Computed values

- single Ta atom adsorbed on clean orthorhombic NiSi(010) (Pnma axes, b shortest): r2SCAN+rVV10 (remark: this method missed its lab check on metal adatoms; the adatom is only metastable, as it can enter the surface; a lower site may have been missed; the adatom is metastable, as it's lower once it enters or rearranges the surface; the thin slab distorts; the surface is metastable, as it has a lower form) adsorption energy from the free atom (negative if bound) -7.633 eV
- Pb_1 on clean InP(110): rev-vdW-DF2 (remark: the same calculation in r2SCAN+rVV10 missed its lab check on metal adatoms) adsorption energy from the free atom (negative if bound) -2.674 eV
- a single Zr adatom on bare MgO(100): HSE06+D3(BJ)//r2SCAN+rVV10 (remark: the same calculation in r2SCAN+rVV10 missed its lab check on metal adatoms; functionals disagree on its spin) adsorption energy from the free atom (negative if bound) -2.176 eV
- single P atom adsorbed on Cu(110): r2SCAN+rVV10 (remark: not checked against measurements) adsorption energy from the free atom (negative if bound) -4.956 eV
- a single Ni adatom on Pt(111) under 3% of biaxial tension: GGA-PBEsol (remark: the same calculation in r2SCAN+rVV10 missed its lab check on metal adatoms) adsorption energy from the free atom (negative if bound) -4.633 eV
- single Sn atom adsorbed on Ta(110): RPBE (remark: the same calculation in r2SCAN+rVV10 missed its lab check on metal adatoms) adsorption energy from the free atom (negative if bound) -3.636 eV
- a single Co adatom on one layer of pseudomorphic Co on Ru(0001): r2SCAN+rVV10 (remark: this method missed its lab check on metal adatoms; it's partly embedded in the top layer; the added element's arrangement is assumed) adsorption energy from the free atom (negative if bound) -4.210 eV
- single Zn atom adsorbed on Rh(100): r2SCAN+rVV10 (remark: this method missed its lab check on metal adatoms; the program warned about an electronic state) adsorption energy from the free atom (negative if bound) -2.720 eV
- Cl_1 on clean TiC(100): rev-vdW-DF2 (remark: not checked against measurements) adsorption energy from the free atom (negative if bound) -2.704 eV
- single Ga atom adsorbed on Al(111): RPBE (remark: the same calculation in r2SCAN+rVV10 missed its lab check on metal adatoms) adsorption energy from the free atom (negative if bound) -2.179 eV
- Al/ML-WSe$_2$ (single adatom) at 3% biaxial tension: GGA-PBEsol (remark: the same calculation in r2SCAN+rVV10 missed its lab check on metal adatoms) adsorption energy from the free atom (negative if bound) -1.405 eV
- single Ag adatom on 3% biaxially tensile-strained W(110): GGA-PBEsol (remark: the same calculation in r2SCAN+rVV10 missed its lab check on metal adatoms) adsorption energy from the free atom (negative if bound) -3.163 eV